Crystal	Symmetry	Case	Theory	Result
In3AlP3As	Pmm2	-	HSE	volume per atom 24.9 Å³/atom
InGa3P3Sb	R3m	-	HSE	calculated energy gap 0.00 eV
cristobalite-type PNO	I212121	+2% biaxial strain in the (010) plane	GGA-PBEsol	softest optical mode frequency at q = 0 (negative if unstable) 196.5 1/cm; orientation-averaged phonon thermal conductivity at 300 K 42.79 W/m-K; isotropic average of the lattice thermal conductivity tensor at 300 K in the absence of isotopic disorder 42.84 W/m-K
Na2PdH6	Fm-3m	+3% uniaxial strain along [001]	r2SCAN+D3(BJ)	softest optical mode frequency at q = 0 (negative if unstable) 147.0 1/cm; one-third of the trace of the high-frequency dielectric tensor 3.362; zero-frequency electronic refractive index (directional average) 1.834; Δn (n_e − n_o) -0.005
Zn3S2Se	Pmn21	-	PET-OMAD-S (machine-learned potential)	orientation-averaged phonon thermal conductivity at 300 K 13.60 W/m-K; isotropic average of the lattice thermal conductivity tensor at 300 K in the absence of isotopic disorder 14.23 W/m-K
AlSCl	P3m1	+0.5% uniaxial strain along [1-100]	DFT-LDA	volume per atom 22.0 Å³/atom
ScBiSbInO6	R3	at 2 GPa	HSE	calculated E_g (direct) 4.329 eV
In2Ga3BSb6	Pmm2	-	AM05	electronic DOS in a window of about ±0.4 eV centered on the Fermi energy 0.090 states/eV per atom